{"compound": "V6IrGa", "space_group": "Pm-3", "method": "HSE06", "near-Fermi-level density of states (DOS, window half-width ≈ 0.4 eV) [states/eV per atom]": 0.643}
{"compound": "rhombohedral Zn2IrSr", "space_group": "R3m", "method": "vdW-DF-C09", "remark": "doubtful", "near-Fermi-level density of states (DOS, window half-width ≈ 0.4 eV) [states/eV per atom]": 0.445}
{"compound": "SrSi2", "space_group": "R-3m", "method": "PBEsol+U", "near-Fermi-level density of states (DOS, window half-width ≈ 0.4 eV) [states/eV per atom]": 0.209}
{"compound": "monoclinic Ta3Li2N5", "space_group": "C2/m", "system": "Nb substituting for Ta (NbTa) (site 2 of 3), 16.7% Nb substitution", "method": "LDA", "near-Fermi-level density of states (DOS, window half-width ≈ 0.4 eV) [states/eV per atom]": 0.162}
{"compound": "tetragonal Co4CaP2", "space_group": "P4_2/mnm", "system": "Zr substituting for Ca (ZrCa), 1 out of 4", "method": "LDA", "near-Fermi-level density of states (DOS, window half-width ≈ 0.4 eV) [states/eV per atom]": 1.035}
{"compound": "hexagonal RuBe2", "space_group": "P6_3/mmc", "method": "PBEsol", "near-Fermi-level density of states (DOS, window half-width ≈ 0.4 eV) [states/eV per atom]": 0.624}
{"compound": "tetragonal Al2CuPt2Ru3", "space_group": "P4/mmm", "method": "r2SCAN", "near-Fermi-level density of states (DOS, window half-width ≈ 0.4 eV) [states/eV per atom]": 0.848}
{"compound": "tetragonal Al3Co3WTi", "space_group": "P-4m2", "system": "Ni substituting for Co (NiCo) (next to 4 Al, 4 Co and 4 W), 1 out of 12", "method": "r2SCAN", "near-Fermi-level density of states (DOS, window half-width ≈ 0.4 eV) [states/eV per atom]": 0.637, "spin polarization near the Fermi level [%]": -25.49, "net spin magnetic moment per cell [Bohr magnetons]": 21.94, "largest local magnetic moment (spin contribution) [Bohr magnetons]": 1.780}
{"compound": "A15 AlMo3", "system": "Ge substituting for Mo (GeMo), 1 out of 24", "method": "PBEsol", "near-Fermi-level density of states (DOS, window half-width ≈ 0.4 eV) [states/eV per atom]": 0.505}
{"compound": "HfNb3WC5", "space_group": "R3m", "system": "Ti substituting for Hf, 1 in 4", "method": "r2SCAN", "remark": "doubtful: the cells may differ in a second way, such as a distortion that only some of them made, so their differences needn't come from the stated change", "near-Fermi-level density of states (DOS, window half-width ≈ 0.4 eV) [states/eV per atom]": 0.323}
{"compound": "tetragonal CuPdAsO", "space_group": "P4/nmm", "method": "PBEsol", "near-Fermi-level density of states (DOS, window half-width ≈ 0.4 eV) [states/eV per atom]": 0.544}
{"compound": "orthorhombic CuPd2Hf", "space_group": "Pmmn", "method": "r2SCAN+SOC", "near-Fermi-level density of states (DOS, window half-width ≈ 0.4 eV) [states/eV per atom]": 0.391}
{"compound": "orthorhombic Zn4AgLa2Ge3", "space_group": "C222", "method": "PBEsol", "near-Fermi-level density of states (DOS, window half-width ≈ 0.4 eV) [states/eV per atom]": 0.302}
{"compound": "A15 PtNb3", "space_group": "Pm-3n", "system": "Ni substituting for Pt (NiPt), 1 out of 8", "method": "PBEsol", "near-Fermi-level density of states (DOS, window half-width ≈ 0.4 eV) [states/eV per atom]": 1.094}
{"compound": "A15 IrMo3", "system": "Cd substituting for Ir (CdIr), 1 out of 8", "method": "PBEsol", "near-Fermi-level density of states (DOS, window half-width ≈ 0.4 eV) [states/eV per atom]": 1.020}
{"compound": "tetragonal SnNi2Hf2(100) slab", "space_group": "P4_2/mnm", "system": "7.0 Å thick", "method": "HSE06", "near-Fermi-level density of states (DOS, window half-width ≈ 0.4 eV) [states/eV per atom]": 0.508}
{"compound": "orthorhombic Ga2Rh2Sr", "space_group": "Cmme", "system": "Al substituting for Ga (AlGa) (4-fold site), 1 out of 12", "method": "PBEsol", "near-Fermi-level density of states (DOS, window half-width ≈ 0.4 eV) [states/eV per atom]": 0.409}
{"compound": "triclinic In8AgCu3Au2", "space_group": "P1", "method": "HSE06", "near-Fermi-level density of states (DOS, window half-width ≈ 0.4 eV) [states/eV per atom]": 0.316}
{"compound": "Cu3SbTe4", "space_group": "I-42m", "system": "Zn substituting for Cu (site 2 of 2), 1 in 12", "method": "MS1", "near-Fermi-level density of states (DOS, window half-width ≈ 0.4 eV) [states/eV per atom]": 0.364}
{"compound": "rhombohedral Ru3BiO6", "space_group": "R3", "method": "r2SCAN+D3(BJ)", "near-Fermi-level density of states (DOS, window half-width ≈ 0.4 eV) [states/eV per atom]": 0.627}
{"compound": "CaLa2SbN", "space_group": "P4/mmm", "system": "neutral N vacancy, 40-atom cell", "method": "r2SCAN+SOC", "near-Fermi-level density of states (DOS, window half-width ≈ 0.4 eV) [states/eV per atom]": 0.699}
{"compound": "SrRhCoO6", "space_group": "P312", "method": "SCAN", "near-Fermi-level density of states (DOS, window half-width ≈ 0.4 eV) [states/eV per atom]": 0.378, "spin polarization near the Fermi level [%]": -76.92, "largest local magnetic moment (spin contribution) [Bohr magnetons]": 1.114}
{"compound": "anticotunnite Mg2Si", "system": "Ag substituting for Mg (AgMg) (12-fold site), 1 out of 16", "method": "OFR2", "near-Fermi-level density of states (DOS, window half-width ≈ 0.4 eV) [states/eV per atom]": 0.242}
{"compound": "Rh2CuAl8", "space_group": "C2/m", "system": "neutral Cu-on-Rh antisite, 33-atom cell", "method": "optB86b-vdW", "near-Fermi-level density of states (DOS, window half-width ≈ 0.4 eV) [states/eV per atom]": 0.280}
{"compound": "orthorhombic Al3Ni3PtCo", "space_group": "Amm2", "method": "HSE06", "near-Fermi-level density of states (DOS, window half-width ≈ 0.4 eV) [states/eV per atom]": 0.359}
{"compound": "monoclinic La6Sb5Se", "space_group": "C2/m", "system": "Y substituting for La (YLa) (site 1 of 2), 1 out of 18", "method": "HSE06", "near-Fermi-level density of states (DOS, window half-width ≈ 0.4 eV) [states/eV per atom]": 0.195}
{"compound": "PtCu3", "space_group": "Pm-3m", "system": "Bi substituting for Pt, 1 in 8", "method": "PBEsol", "near-Fermi-level density of states (DOS, window half-width ≈ 0.4 eV) [states/eV per atom]": 0.337}
{"compound": "Mg8In", "space_group": "I4/mmm", "system": "neutral Mg vacancy (next to 2 In and 10 Mg), 27-atom cell", "method": "HSE03", "near-Fermi-level density of states (DOS, window half-width ≈ 0.4 eV) [states/eV per atom]": 0.395}
{"compound": "tetragonal TaTiMg", "space_group": "P4/nmm", "method": "vdW-DF3-opt1", "near-Fermi-level density of states (DOS, window half-width ≈ 0.4 eV) [states/eV per atom]": 1.009, "shear modulus (VRH average) [GPa]": 43.09, "E_Hill [GPa]": 110.1, "C11 [GPa]": 145.3, "C12 [GPa]": 67.03, "C13 [GPa]": 66.00}
{"compound": "rhombohedral Ir3La8Te4Se", "space_group": "R-3m", "method": "r2SCAN+rVV10+SOC", "near-Fermi-level density of states (DOS, window half-width ≈ 0.4 eV) [states/eV per atom]": 0.660}
{"compound": "monoclinic Cu3Pd5AgY9", "space_group": "Cm", "system": "far configuration", "method": "SOGGA", "near-Fermi-level density of states (DOS, window half-width ≈ 0.4 eV) [states/eV per atom]": 0.705}
{"compound": "orthorhombic NiFeLa2Ge4", "space_group": "Amm2", "system": "neutral Ni vacancy defect (VNi), 32-atom supercell", "method": "r2SCAN+rVV10", "near-Fermi-level density of states (DOS, window half-width ≈ 0.4 eV) [states/eV per atom]": 0.508, "spin polarization near the Fermi level [%]": -20.78, "net spin magnetic moment per cell [Bohr magnetons]": 9.623, "largest local magnetic moment (spin contribution) [Bohr magnetons]": 2.400}